First-principles data

Calculations on W_i in hexagonal gallium nitride (charge +3, spin 1/2, about Cs symmetry, nucleus: W with 5 N at 1.97 to 2.49 Å and 1 Ga at 2.40 Å, part of the defect and with the most spin) with DD-PBE0 on HSE06 geometries (remark: transition-metal guests' couplings missed their lab check; much of the isotropic part may be the PAW potential's error; the PAW potential made test molecules' isotropic parts too large; the orbital term is left out, and may be large; the isotropic part lacks core polarization) yield an isotropic hyperfine parameter a for ¹⁸³W of -168 MHz.